DFT results

MgIn2Se4 (I-4); HSE06 with spin-orbit coupling where it matters, averaged at 300 K, over all directions; mean hole mass in HSE06: 0.99 mₑ
rhombohedral Ba3Pd2 (R-3), (11-20) surface; r2SCAN meta-GGA; surface energy: 0.42 J/m2
orthorhombic indium titanate (Pnma); r²SCAN+rVV10; density: 6.29 g/cm³; energy above competing phases: -4 meV/atom; cohesive energy: 5.52 eV/atom [observed: density = 6.25 g/cm³ (measured density)]
AgC4N3 (Ima2), (010) surface; band alignment (HSE06, as a correction to r²SCAN+rVV10); limiting barrier from InP by HSE06: 1.11 eV; barrier for holes from InP by HSE06 at the most stable face: 1.11 eV; barrier for electrons from InP by HSE06 at the most stable face: 2.15 eV
monoclinic Sr2Cu2ThS5 (C2/m), neutral point defect V_S, under sulfur-rich conditions; r2SCAN meta-GGA; formation energy: 3.62 eV
trigonal Li2BeC6H3 (P-3c1), face: (0 0 1); r²SCAN+rVV10 (remark: with most of the surface rearranged); mean surface energy of the equilibrium shape: 0.49 J/m²; share of the equilibrium shape on its main form of face: 57 %; flatness of the equilibrium shape: 2.11; elongation of the equilibrium shape: 1; formation energy of a 5 nm particle: -0.029 eV per atom; share of the equilibrium shape on {0001}: 43 %
monoclinic CrRh2Se4 (C2/m); r2SCAN meta-GGA; shear modulus: 40 GPa; Young's modulus: 103 GPa
monoclinic Ga2Al8As5P5 (C2), point defect Si_P; r²SCAN, against HSE06's band edges; defect's deepest level, from the nearer band edge: 0.22 eV; defect's acceptor level, above the valence-band top: 0.22 eV; defect's classical barrier to capture: 5.23 eV; peak energy of the acceptor's emission: 1.59 eV